Q: What does r2SCAN+rVV10 give for dicarbonyl(cyclopentadienyl)(ethyl)ruthenium adsorbed on SiOCH, modeled as methylated amorphous SiO2 with 2.8 Si-CH3 and 1.4 OH per nm² (1.45 nm² of surface per supercell) (remark: one patch of a glass that a learned potential made; the slab may have a lower form)?
A: The adsorption-induced change in cell dipole moment, positive with the positive end outward is 0.17 e Å, the zero-point energy (ZPE) contribution to the adsorption energy is 0.04 eV and the ΔS_ads^harm at 250 °C, 1 bar is -200 J/(mol K).

Q: What does optB88-vdW//rev-vdW-DF2 give for the reaction Ti(N(CH3)2)4(g) + 2 SiH4(g) → TiSi2(s) + 4 CH3NCH2(g) + 6 H2(g) (remark: this method missed its lab check, putting depositions too far uphill)?
A: The electronic energy of reaction is 5.04 eV, the reaction Gibbs energy at 200 °C with all gaseous species at partial pressures of 1 bar is -0.04 eV, the reaction Gibbs energy at 300 °C with all gaseous species at partial pressures of 1 bar is -0.94 eV and the reaction Gibbs energy at 400 °C with all gaseous species at partial pressures of 1 bar is -1.85 eV.

Q: What does ωB97M-V/C-PCM//B3LYP-D4 give for HCl + In(OH)2(OInF2(H2O))(H2O) = InF2Cl(H2O) + In(OH)3(H2O) (aqueous, left to right) (un-ionized molecules at 1 M in pure water, without explicit solvation) (remark: checked against only a few measurements)?
A: The Gibbs free energy change for the reaction at 25 °C is -34.2 kJ/mol.

Q: What does scalar-relativistic r2SCAN give for the isolated neutral Rh–I diatomic system (lowest unrestricted SCF solution located)?
A: The 2M_S at R = 0.35 Å is 2, the 2M_S at R = 0.4 Å is 2, the 2M_S at R = 0.45 Å is 2, the 2M_S at R = 0.6 Å is 0.00, the 2M_S at R = 0.7 Å is 0.00 and the 2M_S at R = 0.8 Å is 0.00.

Task: estimate the PBEsol on HSE06 geometries result for B on Hf's site in monoclinic HfO2 (P21/c) (charge +1, spin 1, about C1 symmetry, nucleus: O with 3 Hf at 2.21 to 2.28 Å and 2 O at 2.51 to 2.53 Å, with the most spin) (remark: a lower, rearranged state exists).
Answer: Fermi contact hyperfine coupling a_iso of ¹⁷O -11.9 MHz, uniaxial hyperfine constant b of the oxygen-17 nucleus (A∥ = a + 2b) -40.7 MHz, ¹⁷O quadrupolar coupling constant C_Q -8.41 MHz and Voronoi spin population of the atom 0.557 electrons

Q: What does RPBE//rev-vdW-DF2 give for CH3CH(CH3)C(CH3)CH3 surface species on a RuAl(100) slab with aluminum termination (remark: the same calculation in rev-vdW-DF2 missed its lab check)?
A: The ΔE_form (ref. CH4(g) and H2(g)) is 5.07 eV.

Q: What does ωB97M-V//ωB97X-D3(BJ) give for the gas-phase electron-impact dissociative ionization SO2F + e⁻ → F⁺ + SO2 + 2e⁻ (remark: not checked against measurements)?
A: The thermochemical threshold E_th(0 K) is 19.21 eV.

Q: What does r2SCAN with HSE06 band edges give for nickel at the gallium position (Ni_Ga) in zinc blende GaAs (remark: this method missed its lab check on levels)?
A: The zero-phonon line energy E_ZPL for capture of an electron by the defect with charge 0 is 0.91 eV, the relaxation energy E_rel (electron capture, initial charge 0) is 0.19 eV, the avg. phonon energy (e⁻ capture at q = 0) is 21 meV, the lower-bound Huang-Rhys factor for capture of an electron by the defect with charge 0 is 8.8, the classical CC-diagram barrier to nonradiative electron trapping by a defect of charge 0 is 0.70 eV and the spectral width of the emission at T = 300 K (e⁻ capture, initial q = 0) is 0.24 eV.

Q: What does r2SCAN with semicore states give for an O atom (bonded to 2 In and 1 Ga at 1.95 to 2.14 Å) in amorphous In-Ga oxide (In:Ga = 1:1) (defect-free, quenched sample 1) (remark: such values missed their lab check; a learned potential made the glass)?
A: The ¹⁷O quadrupole coupling constant (C_Q) is 4.05 MHz.

Task: estimate the scalar-relativistic LDA result for the isolated neutral Fe–Ba diatomic system (energy: CM frame, scattering: classical, potential: repulsive part, state: lowest found) (remark: not checked against measurements).
Answer: diffusion cross-section Q⁽¹⁾ at E = 100 eV 4.08 Å², diffusion cross-section Q⁽¹⁾ at E = 300 eV 2.68 Å², diffusion cross-section Q⁽¹⁾ at E = 1000 eV 1.51 Å² and diffusion cross-section Q⁽¹⁾ at E = 3000 eV 0.802 Å²

Task: estimate the r2SCAN on r2SCAN+rVV10 geometries result for the reaction Si-N + H2O → Si-OH + H-N of one molecule with one Si-N bond in amorphous Si2N2O (at one 1.75 Å bond picked as typical, with the attacked Si bonded to 1 O and 3 N, and the leaving N to 3 Si at angles of 87° and 134° to the bond) (remark: the same calculation in r2SCAN+rVV10 missed its lab check on reaction energies; a learned potential made the glass; other bonds change too; the attacked bond doesn't fully break).
Answer: reaction energy ΔE referenced to the isolated molecule and the bare glass, negative if favorable 0.84 eV

Task: estimate the rev-vdW-DF2 result for Ta(NH2)(HF)F4 adsorbed on (10-11)-oriented ε-TaN terminated by nitrogen atoms (remark: some starts fell apart, so it may be short-lived).
Answer: net QTAIM charge on the adsorbate -0.76 e, work-function difference between the surface with and without the adsorbate, one adsorbate per 1.12 nm² 0.83 eV and highest harmonic vibrational frequency of the adsorbate 3432 cm^-1